restructured form of amorphous SiO₂ with F, one impact of a neutral 25 eV Kr atom, normal incidence, impact line 0.56 Å from a F atom 1.4 Å below the top and 0.92 Å from a Si atom 2.3 Å below the top, slab at 0 K, at peak force on the projectile | r²SCAN molecular dynamics (remark: the total energy wasn't well conserved; one trajectory, not a mean; a learned potential made the glass) | kinetic energy E_kin of the bombarding particle: 15.40 eV
monoclinic HfO₂(-111) after fluorination to a coverage of 18.3 F/nm², one impact of a neutral 50 eV Ar atom, off-normal angle 75°, line of incidence missing F at 0.6 Å above the top by 1.62 Å and F at 1.8 Å above the top by 1.93 Å, substrate at 0 K, z measured downward from the highest host atom, z < 0 above | r²SCAN molecular dynamics (remark: one trajectory, not a mean) | projectile kinetic energy E_k at time 25.9 fs: 49.66 eV | projectile kinetic energy E_k at time 30.1 fs: 49.40 eV | projectile kinetic energy E_k at time 51.8 fs: 45.93 eV | projectile kinetic energy E_k at time 70.3 fs: 38.19 eV | projectile kinetic energy E_k at time 88.8 fs: 37.03 eV | projectile kinetic energy E_k at time 113 fs: 37.46 eV
Si(100)-(2×1) with H-saturated dimers (1 H on each dimer Si), one impact of a neutral 50 eV Ar atom, incident at 55° from the normal, on a line that passes 1.07 Å from H 1.4 Å above the top and 1.85 Å from Si at the top, slab at 0 K, depths below the host's highest atom, negative above it | r²SCAN molecular dynamics (remark: one trajectory, not a mean) | projectile kinetic energy E_k at time 184.9 fs: 5.23 eV
clean (100)-oriented tungsten surface, one impact of a neutral 25 eV He atom, incidence along the surface normal, impact parameter 0.90 Å with respect to first-layer W and 1.31 Å with respect to W at 1.5 Å depth, surface temperature 0 K, depth counted downward from the top host atom | r²SCAN molecular dynamics (remark: one trajectory, not a mean) | projectile kinetic energy E_k at time 0.4 fs: 24.96 eV | projectile kinetic energy E_k at time 2.2 fs: 24.86 eV | projectile kinetic energy E_k at time 4.1 fs: 24.62 eV | projectile kinetic energy E_k at time 6 fs: 23.64 eV | projectile kinetic energy E_k at time 8.1 fs: 15.84 eV | projectile kinetic energy E_k at time 10.5 fs: 17.12 eV